Computed values

Crystal & Space group & Functional & Result \\
\hline
CoNi2 & Immm, no. 71 & r²SCAN & average atomic basin volume of cobalt from Bader analysis 10.4 Å^3; average atomic basin volume of nickel from Bader analysis 10.7 Å^3 \\
Na2NiGaO4 & P2/m & r2SCAN+U & average atomic basin volume of sodium from Bader analysis 7.5 Å^3; average atomic basin volume of nickel from Bader analysis 8.0 Å^3; average atomic basin volume of gallium from Bader analysis 7.1 Å^3; average atomic basin volume of oxygen from Bader analysis 12.6 Å^3 \\